DFT results

When KNiSbO4 (Cm) is calculated with r2SCAN+U, the bulk modulus is 76 GPa. We ran DFT (r2SCAN) on TaNbC2 (R-3m) and found that its formation energy is -0.66 eV/atom. We ran r2SCAN+DMFT at 600 K, paramagnetic on γ-Nb4N3 (I4/mmm) and found that its mass enhancement by DMFT is 1.09, its electronic heat capacity coefficient γ by DMFT, per formula unit is 7.0 mJ/(mol K²), its instantaneous local moment by DMFT is 1.619 μB, its lasting local moment by DMFT is 0.08 μB and its paramagnet's gap by DMFT is 0.0 eV. Experimentally, Nb4N3 (tetragonal, I4/mmm) has a band gap of 0 eV (a metal, no gap). We ran diffusion Monte Carlo on cohesion (with LDA's fixed nodes) on Sr4SbAsO (I4mm) and found that its cohesive energy by diffusion Monte Carlo is 3.90 eV per atom.